Simulation summary

Compound  Symmetry  Method  Result  experimental value
Sc4GeSeS2  P2/m  r2SCAN  Sc 3d electron count per atom (filled states) 1.9; centroid of the occupied Sc 3d PDOS (EF = 0) -3.23 eV; Ge 4s electron count per atom (filled states) 1.4; centroid of the occupied Ge 4s PDOS (EF = 0) -8.88 eV; Ge 4p electron count per atom (filled states) 3.4; centroid of the occupied Ge 4p PDOS (EF = 0) -2.28 eV  -
Ca3IrN3  Cmcm  r2SCAN  450 nm reflectance 23 %; 550 nm reflectance 16 %; 633 nm reflectance 22 %; 650 nm reflectance 24 %  -
Sr2GaTcO6  Fm-3m  r2SCAN  magnetic moment 0.20 μB/atom  -
magnesium selenide  R-3m  r2SCAN+rVV10  ΔEf -1.33 eV/atom  MgSe (NaCl type (B1), Fm-3m): formation enthalpy -272 kJ/mol (298 K)
BaYAgTe3  Cmcm  r2SCAN+rVV10  G 20.7 GPa; tensile modulus 53.2 GPa; Poisson ratio (ν) 0.28; ρ_calc 6.19 g cm⁻³; B 40.3 GPa; universal anisotropy index A^U 1.0  -
KCd(OCN)3  Pnma  r2SCAN  r2SCAN band gap without spin-orbit coupling 4.75 eV  -
Co3Ge  Cmcm  r2SCAN  CIE L* 80; a* -4; yellowness (b*) 3; chroma (C*ab) 5  -
ScPd8  I4/mmm  r2SCAN  hyperbolic spectral bandwidth Δ(ħω) 0.00 eV; average interband ε₂ between 800 and 2500 nm 42  -